When Li2Sr3Bi3 [Cmcm] is calculated with r2SCAN+rVV10 (remark: the magnetic order is undecided), the magnetization M is 0.10 Bohr magnetons per atom.
When BaSiN2 [Cmce] is calculated with r2SCAN+rVV10, the magnetization M is 0.00 Bohr magnetons per atom.